Computed values

compound & symmetry & case & functional & remark & result & measured \\
\hline
InGa2AlSb4 & P-42m & +1% biaxial strain in the (001) plane & r²SCAN & - & total energy per atom referenced to zero strain 1.538 meV/atom; mean in-plane stress σ$_∥$ (positive = tensile) 0.794 GPa & - \\
alpha-Ti$_3$AlC$_2$ & - & - & AM05 & - & computed band-gap energy 0.0 eV & band gap 0 eV (MAX phase, a metal, no gap) \\
Ga$_4$NPAs$_2$ & I-4, no. 82 & - & r²SCAN & - & ρ 5.267 g cm⁻³; ⟨d$_{NN}$⟩ 2.157 Å; a-axis lattice constant 5.334 Å; unit-cell parameter c 10.50 Å; Ga-site bond distance averaged over the first neighbor shell 2.004 Å & - \\
MgCdZn2O4 & Amm2 & - & DD-RSH-CAM & - & computed band-gap energy 3.7 eV & - \\
Zr$_2$VB$_4$ & Immm, no. 71 & - & SOGGA & - & cell volume per atom 11 A^3/atom & - \\
Mg$_3$HfZr$_2$N$_6$ & C2/m, no. 12 & - & r2SCAN+D3(BJ)-ATM & doubtful & average electron effective mass 0.37 m0 & - \\
Ga$_4$Te$_3$Se & P3m1, no. 156 & sheared by +1.5% between the [0001] and [11-20] axes & HISS+SOC & - & computed direct gap E$_g$,dir 1.242 eV & - \\
NBrCl & P-1, no. 2 & - & rVV10 & - & bulk elastic modulus 9 GPa & - \\
Al$_{2}$GaInN$_{3}$As & #6 & - & PBEsol & - & formation energy from the elements -0.4 eV per atom & - \\
Cl6 Li2 Rb1 Y1 & No. 148 & - & PET-OMAD-S (machine-learned potential) & - & cell volume per atom 28 A^3/atom & - \\
Si$_3$Ge$_3$N$_8$ & R-3m, no. 166 & at the lattice parameters of Zr$_3$Si$_3$N$_8$ & PBEsol & - & min. optical phonon freq. at Γ (imag. as negative) 161.8 1/cm & - \\
TiTa$_2$NbC$_4$ & P4/mmm, no. 123 & - & r²SCAN & - & a-axis lattice constant 3.142 Å; unit-cell parameter c 8.854 Å; ρ 10.46 g cm⁻³; ⟨d$_{NN}$⟩ 2.184 Å & - \\